Simulation summary

At the GGA-PBE level, PdNiGeSi (space group Pm, monoclinic) shows a formation energy from the elements of -0.4 eV per atom. At the DFT-LDA level, SnPb3Se4 (space group R3m, rhombohedral) (remark: doubtful: it includes the strain energy of another functional's geometry) shows a formation energy from the elements of -0.6 eV per atom.